First-principles data

According to LAK on r2SCAN geometries, an O atom (neighbours Ga at 1.84 Å (which has 4 O), Zn at 1.92 Å (4 O), In at 2.06 Å (5 O); 2.42 Å from the defect) at interstitial H (charge 0; as H on metal; nearest metals Zn at 1.8 Å, Ga at 2.5 Å, Ga at 2.9 Å, Ga at 3.0 Å and Ga at 3.1 Å) in amorphous phase of In-Ga-Zn-O with 1:2:1 cation stoichiometry (remark: a learned potential made the glass; this form is never the stable one in HSE06) has a net s spin on the atom (in its PAW sphere) of 0.005 electrons and a net p spin on the atom (in its PAW sphere) of 0.064 electrons.